| Formula | System | Functional | Remark | Result |
|---|---|---|---|---|
| 6-atom Cu cluster on the Mo(110) surface | energetically best arrangement flat on the substrate | r²SCAN+rVV10 | - | shortest Cu-Cu distance in the cluster 2.52 Å; nearest-neighbor distance to a surface Mo atom 2.44 Å; qB(cluster) -1.36 e; cluster net spin magnetic moment from Hirshfeld analysis 0.0 μB; cluster–support adhesion energy, E_adh (gas-phase cluster fixed in the adsorbed geometry as reference, positive for binding) 14.44 eV |
| 6-atom Cu cluster on the Co(0001) surface | energetically best arrangement flat on the substrate | RPBE | - | shortest Cu-Cu distance in the cluster 2.53 Å; nearest-neighbor distance to a surface Co atom 2.47 Å; qB(cluster) -0.14 e; cluster net spin magnetic moment from Hirshfeld analysis 0.3 μB; cluster–support adhesion energy, E_adh (gas-phase cluster fixed in the adsorbed geometry as reference, positive for binding) 7.09 eV |
| cluster of 5 copper atoms on a silanized, (101)-oriented α-cristobalite SiO₂ substrate with 2.4 trimethylsilyloxy and 2.4 OH groups per square nanometre | energetically best arrangement flat on the substrate | r²SCAN+rVV10 | the flat form isn't level | shortest Cu-Cu distance in the cluster 2.28 Å; nearest-neighbor distance to a surface H atom 1.96 Å; qB(cluster) 0.08 e; cluster net spin magnetic moment from Hirshfeld analysis 0.8 μB; cluster–support adhesion energy, E_adh (gas-phase cluster fixed in the adsorbed geometry as reference, positive for binding) 0.78 eV |
| 2-atom Cu cluster on the Al(111) surface | energetically best arrangement flat on the substrate | r²SCAN+rVV10 | - | shortest Cu-Cu distance in the cluster 2.42 Å; nearest-neighbor distance to a surface Al atom 2.38 Å; cluster net spin magnetic moment from Hirshfeld analysis 0.0 μB; cluster–support adhesion energy, E_adh (gas-phase cluster fixed in the adsorbed geometry as reference, positive for binding) 4.58 eV |
| Cu3 supported on Si(100)-2×1 saturated with OH and H (one of each per dimer, all OH on the same side of the row) | energetically best arrangement flat on the substrate | r²SCAN+rVV10 | an atom lies within the surface; the flat form isn't level | shortest Cu-Cu distance in the cluster 2.34 Å; nearest-neighbor distance to a surface H atom 1.75 Å; cluster net spin magnetic moment from Hirshfeld analysis 0.0 μB; cluster–support adhesion energy, E_adh (gas-phase cluster fixed in the adsorbed geometry as reference, positive for binding) 4.17 eV |
| Cu5 cluster adsorbed on monolayer MoS₂ | lowest-energy non-flat-lying structure | r²SCAN+rVV10 | - | shortest Cu-Cu distance in the cluster 2.31 Å; nearest-neighbor distance to a surface S atom 2.16 Å; qB(cluster) 0.64 e; cluster net spin magnetic moment from Hirshfeld analysis 0.3 μB; cluster–support adhesion energy, E_adh (gas-phase cluster fixed in the adsorbed geometry as reference, positive for binding) 3.73 eV |
| a 6-atom Cu cluster on bare TiC(100) | lowest heaped or upright form | r²SCAN+rVV10 | - | shortest Cu-Cu distance in the cluster 2.35 Å; nearest-neighbor distance to a surface C atom 1.91 Å; qB(cluster) 0.31 e; cluster net spin magnetic moment from Hirshfeld analysis 0.0 μB; cluster–support adhesion energy, E_adh (gas-phase cluster fixed in the adsorbed geometry as reference, positive for binding) 9.66 eV |
| Cu_2/H:Ge(100)-(2×1), each dimer atom singly H-capped | energetically best arrangement flat on the substrate | r²SCAN+rVV10 | - | shortest Cu-Cu distance in the cluster 2.29 Å; nearest-neighbor distance to a surface H atom 1.74 Å; qB(cluster) 0.03 e; cluster net spin magnetic moment from Hirshfeld analysis 0.0 μB; cluster–support adhesion energy, E_adh (gas-phase cluster fixed in the adsorbed geometry as reference, positive for binding) 2.63 eV |
| 3-atom Cu cluster on TiN(111), with a full layer of O in the places of the next N, and H on one O in three | energetically best arrangement flat on the substrate | r²SCAN+rVV10 | an idealized termination | shortest Cu-Cu distance in the cluster 2.42 Å; nearest-neighbor distance to a surface O atom 2.12 Å; qB(cluster) 0.80 e; cluster net spin magnetic moment from Hirshfeld analysis 0.0 μB; cluster–support adhesion energy, E_adh (gas-phase cluster fixed in the adsorbed geometry as reference, positive for binding) 2.30 eV |
| 4-atom copper cluster supported on hydroxylated α-Al₂O₃(0001) bearing 15.3 bridging OH per square nanometre | energetically best arrangement flat on the substrate | r²SCAN+rVV10 | the flat form isn't level | shortest Cu-Cu distance in the cluster 2.29 Å; nearest-neighbor distance to a surface O atom 2.02 Å; qB(cluster) 0.05 e; cluster net spin magnetic moment from Hirshfeld analysis 0.0 μB; cluster–support adhesion energy, E_adh (gas-phase cluster fixed in the adsorbed geometry as reference, positive for binding) 2.58 eV |
| Cu_3 adsorbed on the (2×2) O(hcp)/Ru(0001) surface at 0.25 ML O coverage | lowest-energy non-flat-lying structure | r²SCAN+rVV10 | the slab's magnetism may be an artefact | shortest Cu-Cu distance in the cluster 2.29 Å; nearest-neighbor distance to a surface O atom 2.00 Å; qB(cluster) 0.47 e; cluster net spin magnetic moment from Hirshfeld analysis 0.0 μB; cluster–support adhesion energy, E_adh (gas-phase cluster fixed in the adsorbed geometry as reference, positive for binding) 5.31 eV |
| Cu2 cluster adsorbed on monolayer MoTe₂ | lowest-energy non-flat-lying structure | r²SCAN+rVV10 | - | shortest Cu-Cu distance in the cluster 2.22 Å; nearest-neighbor distance to a surface Te atom 2.50 Å; qB(cluster) -0.09 e; cluster net spin magnetic moment from Hirshfeld analysis 0.0 μB; cluster–support adhesion energy, E_adh (gas-phase cluster fixed in the adsorbed geometry as reference, positive for binding) 1.71 eV |
| adsorbed copper cluster of 5 atoms on graphene | lowest-energy non-flat-lying structure | r²SCAN+rVV10 | - | shortest Cu-Cu distance in the cluster 2.29 Å; nearest-neighbor distance to a surface C atom 2.10 Å; qB(cluster) 0.55 e; cluster net spin magnetic moment from Hirshfeld analysis 0.2 μB; cluster–support adhesion energy, E_adh (gas-phase cluster fixed in the adsorbed geometry as reference, positive for binding) 1.55 eV |
| Cu_3/1T-HfS₂ (monolayer) | lowest-energy non-flat-lying structure | r²SCAN+rVV10 | - | shortest Cu-Cu distance in the cluster 2.32 Å; nearest-neighbor distance to a surface S atom 2.22 Å; qB(cluster) 0.68 e; cluster net spin magnetic moment from Hirshfeld analysis 0.0 μB; cluster–support adhesion energy, E_adh (gas-phase cluster fixed in the adsorbed geometry as reference, positive for binding) 3.87 eV |
| 3-atom Cu nanocluster on the clean (101̄0) face of wurtzite-type ZnO | lowest-energy non-flat-lying structure | r²SCAN+rVV10 | - | shortest Cu-Cu distance in the cluster 2.26 Å; nearest-neighbor distance to a surface O atom 1.89 Å; qB(cluster) 0.64 e; cluster net spin magnetic moment from Hirshfeld analysis 0.0 μB; cluster–support adhesion energy, E_adh (gas-phase cluster fixed in the adsorbed geometry as reference, positive for binding) 3.80 eV |
| Cu_4 cluster supported on bare rutile TiO₂(110) | lowest-energy non-flat-lying structure | r²SCAN+rVV10 | depends on the slab's thickness | shortest Cu-Cu distance in the cluster 2.32 Å; nearest-neighbor distance to a surface O atom 1.92 Å; qB(cluster) 1.45 e; cluster net spin magnetic moment from Hirshfeld analysis 0.0 μB; cluster–support adhesion energy, E_adh (gas-phase cluster fixed in the adsorbed geometry as reference, positive for binding) 4.37 eV |
| supported Cu_5 cluster on bare GaN(101̄0) | energetically best arrangement flat on the substrate | r²SCAN+rVV10 | - | shortest Cu-Cu distance in the cluster 2.35 Å; nearest-neighbor distance to a surface N atom 1.91 Å; qB(cluster) 0.56 e; cluster net spin magnetic moment from Hirshfeld analysis 0.4 μB; cluster–support adhesion energy, E_adh (gas-phase cluster fixed in the adsorbed geometry as reference, positive for binding) 7.43 eV |